Fm3̄m Au (100)/P2₁/c Ba₃P₁₄ (010) interface
functional: r2SCAN+rVV10
remark: this method failed a lab check: work of separation
W_sep: 1.12 J m-2

Fd3̄m Si (100)/I4/mmm K₂HgO₂ (001) interface
functional: r2SCAN+rVV10
W_sep: 2.53 J m-2
shortest distance across the interface: 1.58 Å
interfacial dipole energy: 1.70 eV